First-principles data

ordered Cd0.25Hg0.25Zn0.5Se [P-42m] was studied in SOGGA, where its min. optical phonon freq. at Γ (imag. as negative) equals 28.68 cm⁻¹.
CaOs2Al3 [P4/mmm] was studied in HISS, where its min. optical phonon freq. at Γ (imag. as negative) equals 81.55 cm⁻¹.
Within MACE-MPA-0+D3(BJ) (machine-learned potential), ordered In0.75Al0.25As0.5Sb0.5 [P3m1] (at 6 GPa) is found to have a min. optical phonon freq. at Γ (imag. as negative) of 11.53 cm⁻¹.
ordered Cd0.75Hg0.25Te [R3m] was studied in Stillinger-Weber (force field), where its min. optical phonon freq. at Γ (imag. as negative) equals 31.55 cm⁻¹.
Within DFT-HSE06, CoAl [Pmmn] (remark: doubtful: it relaxed to a cell whose proportions differ from the given one's by over 8%) is found to have a min. optical phonon freq. at Γ (imag. as negative) of -309.4 cm⁻¹.
Within DFT-r2SCAN, EuGe2 [I4/mmm] is found to have a min. optical phonon freq. at Γ (imag. as negative) of 108.5 cm⁻¹.
Within DFT-PBEsol, ordered In0.4Ga0.2Al0.4P [I-4m2] (+0.75% shear strain between [110] and [001]) is found to have a min. optical phonon freq. at Γ (imag. as negative) of 58.21 cm⁻¹, an orientationally averaged electronic relative permittivity εr,∞ of 9.818 and a direction-averaged n(0) of 3.133.
CsScGeBr3Cl3 [P1] was studied in PET-MAD-S 1.6 (machine-learned potential), where its min. optical phonon freq. at Γ (imag. as negative) equals 23.09 cm⁻¹.
Within PET-OMat-S (machine-learned potential), Y2Co2RhSi [C2/m] is found to have a min. optical phonon freq. at Γ (imag. as negative) of 89.14 cm⁻¹.
CaAuZn2Ge [I4mm] was studied in MACE-MPA-0 (machine-learned potential), where its min. optical phonon freq. at Γ (imag. as negative) equals 63.35 cm⁻¹.
LaIrZn [P-6m2] (+2.4% uniaxial strain along [1-100]) was studied in HSEsol, where its min. optical phonon freq. at Γ (imag. as negative) equals 67.31 cm⁻¹.
Within DFT-r2SCAN, IrSbP [P21/c] is found to have a min. optical phonon freq. at Γ (imag. as negative) of 101.4 cm⁻¹.
Within AM05, VCu3 [Fm-3m] is found to have a min. optical phonon freq. at Γ (imag. as negative) of 183.5 cm⁻¹.
Within SevenNet-0 (machine-learned potential), K2RhO2F [P-3m1] is found to have a min. optical phonon freq. at Γ (imag. as negative) of 66.80 cm⁻¹.
Within DFT-PBEsol, BaWSe4 [I41/amd] is found to have a min. optical phonon freq. at Γ (imag. as negative) of -25.87 cm⁻¹.
Ca4AsTe2Cl [I4/mmm] was studied in DFT-r2SCAN, where its min. optical phonon freq. at Γ (imag. as negative) equals 46.47 cm⁻¹, its orientationally averaged electronic relative permittivity εr,∞ equals 5.551 and its direction-averaged n(0) equals 2.356.